Computed values

When the recoil ejection of AlCl from the surface of initially bare Al(100), then modified (added Cl: 3.1 per nm²) (kick along the outward normal to the group fragment of 1 Al and 1 Cl as a whole, which has 1 Al-Al and 2 Al-Cl bonds to the surface and whose Al lies 1.87 Å below the highest atom, 1.27 nm² cell at 0 K, one trajectory after a recoil of 5.009 eV) is calculated with r2SCAN molecular dynamics, the greatest force pulling the fragment of 1 Al and 1 Cl back is 2.67 eV/Å, the rise of the fragment of 1 Al and 1 Cl at the greatest force is 0.96 Å, the angle of its flight from the normal (as the fragment of 1 Al and 1 Cl comes clear) is 39 degrees, the kinetic energy of its lateral motion (as the fragment of 1 Al and 1 Cl comes clear) is 0.05 eV, the kinetic energy of its rotation and vibration (as the fragment of 1 Al and 1 Cl comes clear) is 0.29 eV and the kinetic energy of the slab (as the fragment of 1 Al and 1 Cl comes clear) is 0.51 eV.